DFT results

When orthorhombic Hg4Se3S in Pmn2_1 is calculated with r2SCAN meta-GGA, the incompressibility is 51 GPa.